DFT results

With Boltzmann equation in the hybrid HSE06, we obtain for tetragonal ZnMnGa4S8 in #81 (remark: without scattering by spins) a κ_L anisotropy (max/min) at 300 K from the HSE06 phonon BTE of 1.41, a phonon thermal conductivity κ_ph in the direction where it is lowest, from the Boltzmann equation with HSE06 at 300 K of 10.49 W/(m·K) and a HSE06 lattice thermal conductivity κ_lat at 300 K, averaged over x, y and z of 11.9 W/(m·K). Calculations on monoclinic LaCdGaTiO6 in #7 with r²SCANh yield a computed bandgap energy of 4.5 eV. Calculations on Nb4CP3 in P63/mmc with DFT-PBEsol yield a magnetization M of 0.0 μB/atom. Calculations on tetragonal KBa2Ti2H3O4 in #139 with DFT-r2SCAN yield a V/N of 15 Å^3/atom. Calculations on the (14-50) surface of Pb4Bi3 in P63/m with r²SCAN+rVV10 yield a work function φ of 4.0 eV. With DFT-r2SCAN, we obtain for CuAu2TaTe4 in P-42m (temperature: 600, carriers: electrons, doping: 19) a longitudinal modulus M passed to AMSET of 57 GPa. With Boltzmann equation in r²SCAN+U, we obtain for orthorhombic potassium cuprate(III) in #63 (temperature: 300) an average lattice thermal conductivity at 300 K from the Boltzmann transport equation with r2SCAN+U of 6.30 W/(m·K), a smallest principal value of the r2SCAN+U lattice thermal conductivity tensor at 300 K of 2.10 W/(m·K), a lattice thermal conductivity anisotropy κ_max/κ_min at 300 K (r2SCAN+U) of 6.4, a mean fractional phonon linewidth ⟨Γ/ω⟩ at T = 300 K from r²SCAN+U of 2.5 % and an off-diagonal share of the phonon thermal conductivity at 300 K in an r2SCAN+U BTE calculation of 4.05 %. Calculations on FeAl(BO3)2 in R-3 with r²SCAN+U yield a min. optical phonon freq. (Γ point) of 251 cm-1.